compound, symmetry, system, functional, result
orthorhombic PtFe₃, "Immm, No. 71", -, PET-OMat-S (machine-learned potential), G_Hill 57.74 GPa; Young's modulus (Voigt–Reuss–Hill average) 154.8 GPa; ν (Hill average) 0.340; polycrystalline P-wave velocity 4.533 km/s; vt (polycrystal) 2.231 km/s; ΘD (elastic) 317.4 K
monoclinic Al₉NbTi₂, "C2/m, No. 12", -, r²SCAN, theoretical energy band gap 0.0 eV
trigonal AlFeV₇Ta₃, "P3m1, No. 156", -, r²SCAN, crystallographic density Dx 9.438 g/cm^3; average nearest-neighbour interatomic distance 2.577 Å; a-axis lattice constant 5.011 Å; unit cell dimension c 7.948 Å; mean first-shell distance ⟨R⟩ for the V site 2.644 Å
orthorhombic InAu₄, "Imma, No. 74", -, HSE06, theoretical energy band gap 0.0 eV
triclinic HgZn₄SeTe₄, "P1, No. 1", +0.8% biaxial strain in the (001) plane, HSE06, a-axis lattice constant 6.190 Å; b 7.560 Å; unit cell dimension c 7.479 Å; crystallographic density Dx 5.997 g/cm^3; average nearest-neighbour interatomic distance 2.599 Å; minimum first-shell coordination distance d_min of Te 2.653 Å
CoPd3Ni4, I4/mmm, -, r²SCAN, magnetic moment per atom 0.8 μB/atom
orthorhombic Cu₄CdSrO₆, "Pmm2, No. 25", -, PBEsol, formation energy from the elements -1.0 eV per atom
monoclinic Zn₄BeMgS₆, "Cm, No. 8", -, HSE06, electron effective mass 0.24 m_e